Compound & Symmetry & Case & Theory & Remark & per-atom excess energy E_exc vs. bulk (0 K) [eV atom⁻¹] & Effective surface energy γ_eff at 0 K (excess energy per nominal area) [J m⁻²] \\
\hline
IrAl & Pm3̄m & suspended 0.48 nm diameter [100]-oriented nanowire, 4-atom Al₂Ir₂ repeat unit & RPBE on rescaled r2SCAN geometries & not checked against measurements & 1.667 & 2.32 \\